monoclinic HfO2 (P21/c), Ca on Hf's site next to Ta on Hf's site, charge 0, spin 1/2, about C1 symmetry, nucleus: Hf with 7 O at 2.03 to 2.23 Å, 3.2 Å from the atom with the most spin / PBEsol on HSE06 geometries (remark: this charge is never the stable one) / net spin within the atom's Voronoi cell: -0.003 electrons
β-silicon nitride, interstitial hydrogen complexed with interstitial hydrogen, overall spin moment 0 μB when the defect charge is +2, 1 μB when it is +1 / DFT (r2SCAN) (remark: one charge is never the lowest (negative U); the pair isn't bound at some charges; one vibration describes it poorly; such barriers missed their lab check, and real ones can be far lower) / classical activation energy for hole capture at charge +1, from the CC diagram: 0.18 eV
In-Ga-Zn oxide (amorphous, 5:1:6 metal atomic ratio), O atom (bonded to 2 In and 2 Zn; 2.97 Å from the defect) at an O vacancy holding two H (charge +2; as one H on metal and a hydroxyl; the missing O was bonded to 4 Zn; nearest metals Zn at 1.9 Å, Zn at 1.9 Å, Zn at 2.0 Å, Zn at 2.0 Å and Ga at 3.6 Å) / DFT (r2SCAN) (remark: such values missed their lab check; a learned potential made the glass) / oxygen-17 quadrupolar coupling C_Q: 2.97 MHz / electric-field-gradient (EFG) asymmetry η: 0.83
(2×1) O/W(110) surface (1/2 ML O in 3-fold hollows) with an additional 14.2 adsorbed F per nm², reaction HF(g) → F(surface) + 1/2 H2(g), in-plane supercell area: 1.13 nm2 / r2SCAN+rVV10 (remark: this method missed its lab check; a rebuilt layer, which a real surface needn't reach) / mean reaction energy between zero coverage and this coverage: -0.81 eV
a 4-atom In cluster on bare rutile TiO2(110), unreacted with the surface / HSE06+D3(BJ)//r2SCAN+rVV10 (remark: the same calculation in r2SCAN+rVV10 missed its lab check; a larger cell may hold a lower, longer shape; the program warned about an electronic state; depends on the slab's thickness) / relative energy of the upright or heaped isomer with respect to the flat-lying isomer: 0.45 eV
adsorbate-free Ta (110) facet, Cl atom (bonded to 3 Ta of the surface) of the adsorbed product of the step SiH2Cl2 → SiH2Cl* + Cl*, adsorbate coverage of 0.81 per nm² / r2SCAN+rVV10 (remark: the product may have lower forms) / shortest Cl–Ta_surf bond distance: 2.53 Å / longest adsorbate–surface Cl–Ta bond: 2.61 Å / height z (z = 0 at the top heavy atom of the adsorbate-free surface): 1.9 Å
TiSi2 growth on silicon-terminated C49-TiSi2(021) (indexed with a < c < b) by thermal ALD with sequential TiF4 and Si2H6 pulses, doses: 10 Pa for 2 s then 100 Pa for 10 s, with 5 s purges / a mean-field microkinetic model on rev-vdW-DF2 (worse than guessing on published processes) (remark: this model missed its lab check; some by-products' volatility is assumed; self-limited growth; the amount may depend on the film's assumed reach) / net Si loading per cycle at T = 400 °C: 13 atoms/nm² / net Ti loading per cycle at T = 400 °C: 6.3 atoms/nm²
GaP (F-43m) with Se on 1.56% of the P sites (3.9×10²⁰ cm⁻³), periodic array of neutral dopants, at the undoped r2SCAN lattice, no spin-orbit coupling / TASK on r2SCAN geometries (remark: the same calculation in HSE06 missed its lab check; the sampled k-points may miss some valleys) / optical mass of the pristine host at the same free-electron density with compensating jellium: 0.359 m_0 / unscreened free-carrier plasma energy of the undoped crystal with as many electrons and a uniform neutralising background: 1.22 eV
cubic purple plague (Fm-3m, No. 225), interstitial phosphorus, energetically preferred kick-out site, P on the Au site with the Au atom pushed off-lattice, P coordinated by 8 Al / DFT (r2SCAN) / P vibrational energy ħω (lowest of three modes, frozen host lattice): 24 meV / second-lowest of the three local vibrational mode energies of P (host atoms fixed): 24 meV / vibrational quantum hν of P in a rigid host (stiffest of three modes): 26 meV
substrate-free HfO2 film 6 cation layers thick, cut parallel to the (101) plane of the tetragonal P42/nmc crystal, indexed on a 3.6 × 3.6 × 5.2 Å cell, with 2 H2O taken up on each face, doped with 2 La for Hf and 1 O vacancy per 45 Å² cell, dopants in the second cation layer at the face with the lower vacuum level before doping / r2SCAN+rVV10 (remark: not checked against measurements; sensitive to the arrangement of H) / layer-resolved mean bond-vector change on doping, cation layer 1 from the higher-E_vac face of the pristine film: 0.04 Å / layer-resolved mean bond-vector change on doping, cation layer 2 from the higher-E_vac face of the pristine film: 0.10 Å / layer-resolved mean bond-vector change on doping, cation layer 3 from the higher-E_vac face of the pristine film: 0.24 Å / layer-resolved mean bond-vector change on doping, cation layer 4 from the higher-E_vac face of the pristine film: 0.43 Å / layer-resolved mean bond-vector change on doping, cation layer 5 from the higher-E_vac face of the pristine film: 0.65 Å / layer-resolved mean bond-vector change on doping, cation layer 6 from the higher-E_vac face of the pristine film: 0.72 Å
HfZrO4 (Pc), Ag on Hf's site, net spin 1 μB at charge -2 and 0 μB at charge -3 / HISS / ΔQ (-2/-3): 2.11 amu^½ Å / largest atomic displacement between the -2 and -3 charge states: 0.18 Å
alpha-germanium, substitutional carbon atom complexed with a substitutional sulfur atom, overall spin moment 1 μB when the defect charge is +1, 0 μB when it is 0 / HISS (remark: this method missed its lab check) / donor level (+/0) above E_v: 0.50 eV / donor level (+/0) below E_c: 0.57 eV
In-Ga-Zn oxide (amorphous, 4:1:1 metal atomic ratio), O atom (bonded to 4 In; to 3 In without the defect; 3.91 Å from the defect) at an O vacancy (charge +2; the missing O was bonded to 3 In and 1 Ga; nearest metals Ga at 2.3 Å, In at 2.6 Å, In at 2.6 Å, In at 2.6 Å and Zn at 2.7 Å) / HSE06 on r2SCAN geometries (remark: such values missed their lab check; a learned potential made the glass; the sign means little, as η is near 1) / oxygen-17 quadrupolar coupling C_Q: -3.10 MHz
bilayer of H-MoSTe (S-Mo-Te from the bottom) in AbA CbC stacking, anion positions in capital letters, lowest atomic plane first / rev-vdW-DF2 (remark: not checked against measurements; rough, as the gap is nearly or fully closed; sensitive to the choice of valence shells) / relative stacking energy (AbA BaB set to zero): 25.29 meV per unit cell / interlayer distance between facing atomic planes: 3.288 Å
Al diffusion along the coherent interface of Cu(111) with two sheets of h-BN, 1:1 supercell match, relative rotation 0°, with the strain (0.7% and 0.7%) applied to BN / RPBE+D4 (remark: the same calculation in r2SCAN missed its lab check; an idealized interface) / E(substitutional Al) − E(most stable Al state there): 0.00 eV / E(Al_Cu + V_Cu pair) − E(most stable Al state there): 1.22 eV / energy of the Al interstitial/interstitialcy relative to the lowest-energy Al configuration there: 1.43 eV
solid Bi(C10H21O)3 (C10H21O has SMILES CC(C)C([O-])(C(C)C)C(C)C), molecular crystal, space group P21/c, 4 formula units per primitive cell / r2SCAN+rVV10//rev-vdW-DF2 (remark: the same calculation in rev-vdW-DF2 missed its lab check on differences between like compounds) / magnitude of the static lattice energy (vibrations neglected): 174.8 kJ/mol / latent heat of sublimation at 298 K, estimated by subtracting 2RT from the static energy: 169.9 kJ/mol